Calculated properties

- clean GaAs(001)-c(4×4)β, strained by −3.0% in its plane, reaction 2 As (top layer) → As2(g) + a dimer vacancy (desorption of a group V dimer) at the two atoms of one dimer (bare As and bare As), the dimer is the middle one of its block, 1.20 nm² cell: r2SCAN+rVV10 (remark: not checked against measurements; for the first to leave a perfect terrace) net reaction energy to the desorbed, separated products 4.90 eV
- amorphous TiO2, reaction Ti-O + H2 → Ti-H + H-O of one molecule with one Ti-O bond, at one 1.87 Å bond picked for a low transition state, with the attacked Ti bonded to 5 O, and the leaving O to 3 Ti at angles of 101° and 124° to the bond: rev-vdW-DF2 on r2SCAN+rVV10 geometries (remark: the same calculation in r2SCAN+rVV10 missed its lab check on reaction energies; a learned potential made the glass; other bonds change too; the search is unsure in glasses with a metal; reducing the cations instead may be far more favourable; the attacked bond doesn't fully break) net reaction energy E_rxn (reference: molecule in vacuum and empty glass matrix, negative values favorable) 0.84 eV
- the reaction Co(Me-amd)2* → Co(CH3NC(CH3)NCH2)(Me-amd)* + H* on Al/Co-terminated CoAl(110), Me-amd: N,N'-dimethylacetamidinate: RPBE//rev-vdW-DF2 (remark: this method puts whole depositions too far uphill) ΔE_rxn (species adsorbed separately) -0.60 eV
- reaction Co(NO)* → Co* + NO* on Co/Si-terminated CoSi(100) precovered with 15.4 Si per nm², 1.17 nm² cell: RPBE//rev-vdW-DF2 (remark: this method puts whole depositions too far uphill; the surface itself rearranges; the layer rearranges into a higher form than its reference, and a lower one may exist) ΔE_rxn (species adsorbed separately) -0.58 eV